Computed values

[HSE] K2RbAuBr2 (space group No. 44): volume = 39.9 Å³/atom
[PET-OMat-S (machine-learned potential)] RuNi3Al4 (space group No. 123), Pt_{Ni} (next to 8 Al and 6 Ni), 1/12 substitution: energy of substitution = -0.62 eV
[r2SCAN+rVV10] Nb3Te2 (space group No. 139), two-dimensional (2D) nanosheet, layer number N = 1: vacuum work function = 3.86 eV
[HSE] Al7P2As5 (space group No. 44), P_{As}× (site 1 of 3), 28-atom simulation cell: mean radial displacement of the defect's first coordination shell (positive outward) = -0.061 Å, maximum host-atom displacement = 0.067 Å
[PBEsol+DMFT] RhCo4Ga5 (space group No. 123), (1 1 0) slab, 6.1 Å thin film: calculated bandgap = 0.00 eV
[mBEEF] CaTi2N3 (space group No. 71) (remark: doubtful: it includes the strain energy of another functional's geometry): formation energy = -1.63 eV per atom
[HSE] Ru2Si (space group C2/m), (001) surface, 10.8 Å film: calculated bandgap = 0.00 eV
[r2SCAN+rVV10] Nb2W2O11 (space group No. 166), two-dimensional (2D) nanosheet, layer number N = 1: E_vac − E_CBM = 6.44 eV
[GGA-PBEsol] calcium hexafluorozirconate (CaZrF6) (space group No. 67), v_{Ca}×, 32-atom simulation cell: total spin moment per cell = 2 Bohr magnetons, maximum site-projected spin moment = 0.428 Bohr magnetons
[r²SCAN] barium pyrovanadate (Ba2V2O7) (space group No. 12), (1 1 0) slab, 6.2 Å thin film (remark: doubtful: the cells may differ in a second way, such as a distortion that only some of them made, so their differences needn't come from the stated change): γ_surf = 0.52 J/m2
[r²SCAN] calcium orthostannate (Ca2SnO4) (space group No. 55), C_{O} (5-fold site), 1/32 substitution: energy of substitution = 8.76 eV
[LDA] SrCuBi (space group P-6m2), (11-20) surface, 18.2 Å film: vacuum work function = 3.66 eV
[MACE-MPA-0 (machine-learned potential)] manganese(II) nitride (Mn3N2) (space group No. 123), Ge_{Mn} (5-fold site), 1/24 substitution (remark: doubtful: this method may have relaxed the cell to another structure than the given one): energy of substitution = 2.64 eV
[LDA] Cr4N (space group No. 43): DOS within ~0.2 eV of E_F = 1.069 states/eV per atom
[r²SCAN] Pb3SSe2 (space group C2/c): lattice constant a = 7.482 Å, cell parameter along the b axis = 12.97 Å, c-axis length = 7.484 Å, ρ_calc = 7.872 g/cm³, mean nearest-neighbor separation = 3.018 Å, interaxial angle β in the conventional cell = 109.5 °
[HSE] WZn6 (space group No. 225), Mo_{W}, 1/4 substitution: energy of substitution = -0.51 eV